trigonal SnSe2(0001)/cubic Rb2PtCl6(111) interface; r2SCAN+rVV10; work of separation: 0.23 J/m²; shortest distance across: 3.46 Å; interface dipole: 0.22 eV
I4/m Nb4N5(100) on P63/mmc Tc(10-10); r2SCAN+rVV10; work of separation: 3.21 J/m²; shortest distance across: 1.98 Å; contact potential: -0.13 eV
Pm-3m VTc(111) on R-3m Ca2PI(0001); r2SCAN+rVV10 (remark: this method failed a lab check: work of separation); work of separation: 0.90 J/m²
C2/m As2Te3(001) on Fm-3m MgSe(100); r2SCAN+rVV10; work of separation: 0.36 J/m²; shortest distance across: 2.87 Å; interface dipole: -0.03 eV
P63/mcm Ti5Si3(10-10) on P42/mnm GeO2(100); r2SCAN+rVV10 (remark: this method failed a lab check: work of separation); work of separation: 4.77 J/m²
bilayer FeBr2; r2SCAN+rVV10; work of separation: 0.215 J/m²; shear stiffness: 10.3 GPa/nm; gap between the layers' outermost nuclei: 3.260 Å
hexagonal Ti2AlC(0001)/tetragonal YB4(100) interface; r2SCAN+rVV10; work of separation: 3.14 J/m²; shortest distance across: 2.31 Å; contact potential: 1.05 eV
zinc-blende AlSb(110)/tetragonal InGaSb2(100) [zincblende (110)] interface, lattice match 3; r2SCAN+rVV10; work of separation: 0.85 J/m²; shortest distance across: 2.51 Å; interface dipole: 0.01 eV
tetragonal AlGaAs2(100) [zincblende (110)]/tetragonal Cu2ZnSiTe4(001) interface; r2SCAN+rVV10; work of separation: 0.51 J/m²; shortest distance across: 2.33 Å; interface dipole: 0.04 eV
monoclinic TiO(20-1)/cubic TiN(100) interface; r2SCAN+rVV10; work of separation: 3.57 J/m²; shortest distance across: 2.07 Å; contact potential: -0.07 eV
sillenite Bi12SiO20(100)/cubic GaN(100) interface; r2SCAN+rVV10; work of separation: 2.86 J/m²; shortest distance across: 1.84 Å; interface dipole: -3.77 eV
Mo-terminated Mo3Si(110) (A15 structure) with a Sn(100) overlayer; r2SCAN+rVV10; work of separation: 3.36 J/m²; contact angle: 0 degrees; spacing: 1.73 Å
2L-Cu3Te2O6Br2; r2SCAN+rVV10; work of separation: 0.267 J/m²; shear stiffness: 18.1 GPa/nm; gap between the layers' outermost nuclei: 2.160 Å
trigonal Sb2Te(0001)/hexagonal BaAg5(0001) interface; r2SCAN+rVV10; work of separation: 1.00 J/m²; shortest distance across: 2.74 Å; contact potential: 0.41 eV
hexagonal InN(10-10)/rhombohedral Ba3Nb2O8(0001) interface; r2SCAN+rVV10; work of separation: 0.99 J/m²; shortest distance across: 2.23 Å; interface dipole: 3.18 eV
Mg2SiO4(100) (olivine structure) with a Pb(001) overlayer; r2SCAN+rVV10 (remark: this method failed a lab check: a work of adhesion's change between two substrates); work of separation: 0.50 J/m²; work of adhesion (at most twice the metal's surface energy): 0.50 J/m²; contact angle: 86 degrees
Pnma SnS(100) on P42/mnm SnO2(110); r2SCAN+rVV10; work of separation: 0.67 J/m²; shortest distance across: 2.11 Å; interface dipole: -1.79 eV
cubic Sc3InN(110)/hexagonal YCu5(0001) interface; r2SCAN+rVV10; work of separation: 2.75 J/m²; shortest distance across: 2.23 Å; contact potential: -1.68 eV
Au(001) on RuO2(100) (rutile structure); r2SCAN+rVV10; work of separation: 0.99 J/m²; work of adhesion (at most twice the metal's surface energy): 0.99 J/m²; contact angle: 107 degrees; spacing: 1.72 Å
cubic SrSe(100)/monoclinic TaON(100) interface; r2SCAN+rVV10; work of separation: 0.61 J/m²; shortest distance across: 2.44 Å; interface dipole: -1.25 eV
MgO(110) (rock salt structure) with a Ti(0001) overlayer; r2SCAN+rVV10 (remark: this method failed a lab check: a work of adhesion's change between two substrates); work of separation: 2.89 J/m²; work of adhesion (at most twice the metal's surface energy): 2.89 J/m²; contact angle: 78 degrees
Sn(100) on CaF2(111) (fluorite structure); r2SCAN+rVV10 (remark: this method failed a lab check: a work of adhesion's change between two substrates); work of separation: 0.28 J/m²; work of adhesion (at most twice the metal's surface energy): 0.28 J/m²; contact angle: 122 degrees
Pnma BaSi2O5(100) on I-42m Ag2BaGeS4(100); r2SCAN+rVV10; work of separation: 0.25 J/m²; shortest distance across: 3.16 Å; interface dipole: -0.01 eV
PbWO4(101) (scheelite structure) with an Ag(111) overlayer; r2SCAN+rVV10 (remark: this method failed a lab check: a work of adhesion's change between two substrates); work of separation: 0.54 J/m²; work of adhesion (at most twice the metal's surface energy): 0.54 J/m²; contact angle: 125 degrees